Computed values

Task: estimate the r2SCAN+rVV10 result for CoCrSe4 (P2/m).
Answer: V/N 19.1 Å³ per atom

Task: estimate the r2SCAN+rVV10 result for C1 Te5 Ti4 (C2/m).
Answer: d_NN(Ti–C) 2.11 Å and d_NN(Ti–Te) 2.70 Å

Q: What does r2SCAN with HSE06 band edges give for Sr on Rb's site in Rb3PdH5 (P4/mbm) (site 4h at 0.18 0.68 0.5, in equilibrium with the phases into which the crystal would decompose) (remark: further charges may be stable)?
A: The formation energy in the +1 charge state with the Fermi level at the valence band maximum is -2.12 eV and the formation energy in the -1 charge state with the Fermi level at the valence band maximum is 4.36 eV.

Q: What does HSE06 give for the (001) surface of AgVP2Se6 (P1) (ending in 3 Se over P, from the bulk band edges)?
A: The ionization energy is 5.93 eV.

Task: estimate the r2SCAN result for a (0 0 1) slab of As1 Mn2 (P4/nmm) (Mn termination above As).
Answer: atom-projected moment m of the Mn atoms closest to the surface 4.18 μ_B

Q: What does PBE0 give for B substituting for Si (B_Si) in β-Si₃N₄?
A: The (0/-) level relative to the valence band maximum is 1.18 eV.

Q: What does HSE06 give for a Si-on-C antisite defect paired with B substituting for C (Si_C–B_C) in 4H-SiC?
A: The complex binding energy (energy cost of separating the pair) for B_C[0] + Si_C[+] ⇌ (B_C–Si_C)[+] is 1.51 eV, the complex binding energy (energy cost of separating the pair) for B_C[0] + Si_C[0] ⇌ (B_C–Si_C)[0] is 0.80 eV and the complex binding energy (energy cost of separating the pair) for B_C[-] + Si_C[0] ⇌ (B_C–Si_C)[-] is 0.04 eV.

Task: estimate the r2SCAN+rVV10 result for a random alloy of Pt0.762W0.238Se2 (P-3m1).
Answer: V/N 22.1 Å³ per atom

Task: estimate the r2SCAN with HSE06 band edges result for F substituting for Se (F_Se) in Ag2 Be1 Ge1 Se4 (I4̄).
Answer: (+/0) level relative to the valence band maximum 0.53 eV, (+/0) level's depth below the conduction band minimum 1.16 eV, (0/-) level relative to the valence band maximum 0.83 eV and (0/-) level's depth below the conduction band minimum 0.86 eV

Task: estimate the r2SCAN+rVV10 result for a (4 0 1̄) slab of S3 Se1 Zr2 (C2/m) (Se termination above S, Zr and S).
Answer: γ_surf 0.31 J/m^2

Q: What does r2SCAN with HSE06 band edges give for Mg substituting for Cu (Mg_Cu) in Al1 B1 Cu2 S4 (I4̄) (Wyckoff site 2c, atomic coordinates 0, 0.5, 0.25) (remark: further charges may be stable)?
A: The ZPL for capture of a valence-band hole (initial charge state -1) is 2.70 eV, the d_FC (hole capture, initial charge state -1) is 0.51 eV, the mean phonon energy ħω for hole capture at q = -1 is 33 meV, the classical hole capture barrier (q = -1) is 2.38 eV, the luminescence band maximum for radiative capture of a hole by the defect with charge -1 is 2.19 eV and the emission FWHM at room temperature for hole capture in charge state -1 is 0.40 eV.

Task: estimate the r2SCAN result for a (1 0 0) slab of Ba1 O6 Ti1 U1 (P2₁/c) (Ba termination above O, from the bulk band edges).
Answer: EA 3.30 eV

Task: estimate the r2SCAN with HSE06 band edges result for Al substituting for Hf (Al_Hf) in monoclinic HfMo₂O₈ (C2/c).
Answer: number of unpaired spins in charge state +3 0.00, number of unpaired spins in charge state +2 1, number of unpaired spins in charge state +1 0.00 and number of unpaired spins in charge state -1 0.00

Q: What does r2SCAN give for the (100) surface of LaMg2Ni2 (C2/m) (ending in La over Mg and, on the other side, ending in Mg over Ni)?
A: The avg. surface energy γ_s is 0.99 J/m^2 and the mean tensile surface stress averaged over in-plane directions is 0.3 N/m.

Q: What does r2SCAN with HSE06 band edges give for Cr substituting for Mg (Cr_Mg) in Ba1 Mg1 O2 (Cmcm)?
A: The (+/0) level relative to the valence band maximum is 3.54 eV, the (+/0) level's depth below the conduction band minimum is 1.15 eV, the (0/-) level relative to the valence band maximum is 4.00 eV and the (0/-) level's depth below the conduction band minimum is 0.68 eV.

Task: estimate the HSE06 result for a F interstitial defect paired with a F interstitial defect (Fᵢ–Fᵢ) in wurtzite GaN (remark: the host may rearrange around F_i–F_i(0)).
Answer: metastable (0/-) level relative to the valence band maximum 1.43 eV and metastable (0/-) level's depth below the conduction band minimum 1.76 eV

Q: What does r2SCAN with HSE06 band edges give for the As vacancy (V_As) in aktashite (Cu₆Hg₃As₄S₁₂) (9b (0.17 0.12 0.99), allowed μ_i giving the lowest defect E_form) (remark: further charges may be stable)?
A: The energy of defect formation with the Fermi level at the gap centre is 1.18 eV.

Task: estimate the r2SCAN with HSE06 band edges result for an O interstitial (Oᵢ) in Li2 Mg2 O12 S3 (Pbcn) (Δμ at the growth limit of lowest defect ΔH_f).
Answer: energy of defect formation with the Fermi level at the gap centre 3.60 eV

Q: What does r2SCAN+U give for the neutral O vacancy (V_O) in trirutile CoSb₂O₆ (under O-rich conditions, 8j site with fractional coordinates 0.3, 0.3, 0.33)?
A: The change in total magnetic moment is 0.0 μ_B.

Q: What does r2SCAN give for a (1 1 1) slab of Co5 Pt1 S8 (F4̄3m) (a half layer of Co termination above Co and 3 S)?
A: The electron work function is 4.84 eV.

Q: What does r2SCAN with HSE06 band edges give for a S-on-Sb antisite defect (S_Sb) in α-AgSbS₂ (C2/c) (Δμ at the growth limit of lowest defect ΔH_f)?
A: The energy of defect formation with the Fermi level at the gap centre is 0.87 eV.

Q: What does HSE06 give for interstitial Cr diffusion in rhombohedral YOF (R3̄m) (q=+3, unpaired electrons: 3) (remark: r2SCAN's barrier changed by +0.56 eV from the smaller supercell to the larger, so it may not be converged in the cell's size; In r2SCAN the search met a form with two or more host atoms on other elements' sites, 2.6 eV under the path's top)?
A: The (0 0 1) in-plane migration barrier is 3.20 eV.

Q: What does HSE06 give for the P vacancy (V_P) in cubic InP (F4̄3m)?
A: The metastable (3+/2+) level relative to the valence band maximum is 0.46 eV, the metastable (3+/2+) level's depth below the conduction band minimum is 0.89 eV, the metastable (2+/+) level relative to the valence band maximum is 0.11 eV, the metastable (2+/+) level's depth below the conduction band minimum is 1.24 eV, the metastable (+/0) level relative to the valence band maximum is 1.22 eV and the metastable (+/0) level's depth below the conduction band minimum is 0.13 eV.

Q: What does r2SCAN give for the (10-10) surface of V6C2N (P-31m) (ending in half a plane of V2N over V2C)?
A: The γ_surf is 3.25 J/m^2.

Task: estimate the r2SCAN result for a (1 0 0) slab of perovskite GdNiO₃ (Pnma) (2 O termination above Gd).
Answer: direction-averaged surface stress (tensile positive) 1.3 N/m

Task: estimate the r2SCAN result for the neutral P vacancy (V_P) in Nb1 P1 (I4₁md) (phosphorus chemical potential at its upper limit).
Answer: defect formation energy (no ionic relaxation) 4.49 eV and change in total magnetic moment 0.0 μ_B

Task: estimate the HSE06 result for K on Ba's site in BaAl4O7 (Pmn21) (remark: further charges may be stable).
Answer: (0/-) level relative to the valence band maximum 0.75 eV and (0/-) level's depth below the conduction band minimum 5.31 eV

Task: estimate the r2SCAN with HSE06 band edges result for Si substituting for B (Si_B) in As1 B2 P1 (P4̄m2) (remark: further charges may be stable).
Answer: (+/0) level relative to the valence band maximum 1.73 eV and (+/0) level's depth below the conduction band minimum 0.08 eV

Task: estimate the r2SCAN with HSE06 band edges result for Sn substituting for In (Sn_In) in Cu1 In1 Mg2 S4 (I4̄2m).
Answer: number of unpaired spins in charge state +1 0.00, number of unpaired spins in charge state 0 1 and number of unpaired spins in charge state -1 0.00

Q: What does HSE06 give for a (213̄0) slab of H7 Mg3 Mn1 (P6₃/mmc) (a half layer of H termination above 2 H (out of Mg₂H₃), Mg₂H (out of Mg₂H₃), a half layer of H and Mg₂Mn₂, from the bulk band edges)?
A: The EA is 1.51 eV.

Task: estimate the r2SCAN result for interstitial Cu diffusion in diamond-cubic Si (q=+1).
Answer: energy barrier for migration in three dimensions 0.07 eV

Q: What does r2SCAN give for a statistically disordered mixed crystal of Pd₃Si₀.₂₅P₀.₇₅ (Pnma)?
A: The mixing enthalpy is -1.3 meV per atom, the mixing enthalpy interaction parameter is -0.027 eV per shared site, the ρ_calc is 9.92 g/cc and the (V − V_Vegard)/V_Vegard is 0.1 %.